compound	space group	case	theory	remark	result
TiSi<sub>2</sub> deposited by thermal ALD (TiBr<sub>4</sub> pulse, then SiH<sub>3</sub>CH<sub>3</sub> pulse) on Si/Ti-terminated C54-TiSi<sub>2</sub>(131) (axes a < b < c)	-	doses: 10 Pa for 2 s then 100 Pa for 10 s, with 5 s purges	a mean-field microkinetic model on RPBE//rev-vdW-DF2 (worse than guessing on published processes)	this model missed its lab check; saturation is unsure, as dense layers rebuild the surface; etching, with solid C favoured; that may be false, as this functional puts deposition too far uphill; the amount may depend on the film's assumed reach; etching may be this functional's error	net Si GPC at 400 °C -0.89 atoms/nm²; net Ti GPC at 400 °C -0.44 atoms/nm²
reaction Cu(CH3)* + H* → Cu* + CH4* on Al/Cu-terminated η2-CuAl(001) (axes b < c < a)	-	-	harmonic transition-state theory on RPBE//rev-vdW-DF2	-	log₁₀(k_−1/s⁻¹), reverse step, per site with θ = 1 for each reacting adsorbate, T = 300 °C 2.1
Ge(111), with one Br on each top Ge atom	-	etch step (*Ge)3GeBr + HCl(g) → (*Ge)2GeBrCl + *GeH (HCl breaking the Ge-Ge back bond), 1.25 nm² cell	HSE06-D3(BJ)//r²SCAN+rVV10 with a ωB97M-V cluster correction	not checked against measurements	energy of adsorption before the reaction step (negative if bound) -0.18 eV; energy of reaction, separated reactants to product 1.74 eV
amorphous In-Ga-Zn oxide (In:Ga:Zn = 3:1:1)	-	O atom (bonded to 2 In and 1 Ga; 2.84 Å from the defect) at an O vacancy (charge 0; the missing O was bonded to 2 In and 1 Ga; nearest metals In at 1.4 Å, Ga at 1.8 Å, In at 2.9 Å, In at 3.3 Å and Zn at 3.5 Å)	HSE06 on r²SCAN geometries	such values missed their lab check; a learned potential made the glass; includes a lasting rearrangement of the glass	electric quadrupole coupling constant C_Q of the O-17 nucleus 6.21 MHz
ScAl	Pm-3m	S bound to the Sc vacancy, S coordinated by 7 Sc and 3 Al, one Al displaced from its lattice site onto the Sc sublattice	RPBE on rescaled r²SCAN geometries	not checked against measurements	interstitial S–vacancy binding energy without zero-point correction (positive = attractive) 0.51 eV; trapping energy of interstitial sulfur at the vacancy (positive if trapping is favourable, including r2SCAN zero-point energy) 0.54 eV
amorphous gallium zinc oxide (5:1 Ga:Zn) with one O replaced by N	-	O site, first coordination shell in the undefected structure: 3 Ga at 1.84, 1.86, 2.01 Å	HISS	a learned potential made the glass; not checked against measurements, and a related check on crystals missed; a single hole may be bound too weakly; one site in one model; may include the glass's own relaxation	(0/-) CTL below the CBM 1.45 eV; (0/-) CTL above the VBM 3.09 eV
zinc-blende SiGe	F-43m	P on Si's site next to a vacancy of Si, an ordered alloy, net spin 1 μB at charge 0 and 2 μB at charge -1	DD-r²SCAN	the spin is unsure; the same atoms are lower as another defect; from an extrapolated curve; such barriers missed their lab check, and real ones can be far lower	classical hole capture barrier at charge -1 from the configuration coordinate diagram 0.57 eV
TiO<sub>2</sub> (anatase, 16 f.u.) with Ti partially replaced by 1 In and 1 P	-	lowest in energy of the configurations tested, no applied stress, space group Pm	r²SCAN+rVV10	not checked against measurements	In effective coordination number 4.8; Δr<sub>max</sub>(In) from the ideal site 0.05 Å; ⟨P–X⟩ bond length 1.554 Å; shortest bond distance involving phosphorus 1.542 Å; P effective coordination number 4; Δr<sub>max</sub>(P) from the ideal site 0.47 Å
thermal ALD of Cu on Cu(111) from [CuCl]3, then B2H6	-	doses: 10 Pa for 2 s then 100 Pa for 10 s, with 5 s purges	a mean-field microkinetic model on RPBE//rev-vdW-DF2 (worse than guessing on published processes)	this model missed its lab check; growth may be false or begin too cold, as the functionals may put it too far downhill; self-limited growth, with solid B favoured; not yet steady	net Cu GPC at 300 °C 3.2 atoms/nm²
reaction Hhfac* → hfac* + H* on Al/Cu-terminated θ-CuAl2(101)	-	Hhfac: hexafluoroacetylacetone (enol), hfac: hexafluoroacetylacetonate	optB88-vdW//rev-vdW-DF2	the same calculation in rev-vdW-DF2 missed its lab check; the surface itself rearranges	activation energy from the adsorbed reactant 0.70 eV; apparent activation energy relative to the gas-phase reactant -1.35 eV
bare Rh(111)	-	band of the rock of CH3 bonded to Al (mixed with the Al-C stretch of CH3 bonded to Al; 2 modes per cell) at the reacting site after the step AlMe3 → AlMe2* + Me*, 1.0 nm² cell	PBEsol	not checked against measurements; the product may have lower forms	infrared intensity per cell for polarization perpendicular to the surface 1.5 km/mol
bare rutile TiO2(110)	-	ordered monolayer of the amine C10H6F17N (R-NH2 → RNH2*, R = 1H,1H,2H,2H-perfluorodecyl), 3.49 molecules per nm², 2 per cell	r²SCAN+rVV10 on rev-vdW-DF2 geometries	not checked against measurements; sensitive to the slab's thickness	grafting energy per molecule from the vapour onto the ungrafted surface (favourable when negative) -2.10 eV